First-principles data

Crystal & Space group & System & Theory & Result \\
\hline
N3NbTiZr & P-3m1 & - & optB86b-vdW & DOS near E_F (about ±0.4 eV) 0.328 states/eV per atom \\
FeNiS2 & P-4m2 & - & rVV10 & DOS near E_F (about ±0.4 eV) 0.752 states/eV per atom; modulus of rigidity (Hill average) 23.11 GPa; VRH Young's modulus 58.09 GPa; highest phonon frequency at q = 0 for the cell used in the calculation 337.8 cm⁻¹; largest on-site spin moment 2.027 μ_B; Poisson's ratio from the Hill-averaged bulk and shear moduli 0.257 \\
InPd5 & P2/m & - & LDA & DOS near E_F (about ±0.4 eV) 0.908 states/eV per atom \\
ordered NbMo0.5W0.5 & Ama2 & - & vdW-DF3-opt1 & DOS near E_F (about ±0.4 eV) 0.989 states/eV per atom \\
Y3Co2Ni & P4/mmm & - & optB86b-vdW & DOS near E_F (about ±0.4 eV) 0.663 states/eV per atom; spin polarisation in the vicinity of the Fermi level -6.40 %; largest on-site spin moment 0.815 μ_B \\
C3Ge4Si3Sn2 & Cm & - & GGA-PBEsol & DOS near E_F (about ±0.4 eV) 0.203 states/eV per atom; modulus of rigidity (Hill average) 47.83 GPa; VRH Young's modulus 122.7 GPa; highest phonon frequency at q = 0 for the cell used in the calculation 607.2 cm⁻¹; Ge2SiC–Sn2SiC mixing energy (P3m1 endmembers as reference) 8.169 meV/atom; Poisson's ratio from the Hill-averaged bulk and shear moduli 0.282 \\
ZrTaV10 & C2/m & - & r²SCAN & DOS near E_F (about ±0.4 eV) 1.558 states/eV per atom \\
Cu2S4V & P-42m & - & rev-vdW-DF2 & DOS near E_F (about ±0.4 eV) 0.646 states/eV per atom \\
Rh8CoNi & P2/m & - & AM05 & DOS near E_F (about ±0.4 eV) 1.389 states/eV per atom; spin polarisation in the vicinity of the Fermi level -8.23 %; largest on-site spin moment 1.745 μ_B \\
BiLa6O12 & R-3 & - & HSE & DOS near E_F (about ±0.4 eV) 0.704 states/eV per atom \\
YNi2Si2 & I4/mmm & - & HSE12s & DOS near E_F (about ±0.4 eV) 0.428 states/eV per atom \\
C2Ge6PbSi7 & Imm2 & uniaxially strained by +1.6% along [001], zero transverse strain & BEEF-vdW & DOS near E_F (about ±0.4 eV) 0.214 states/eV per atom \\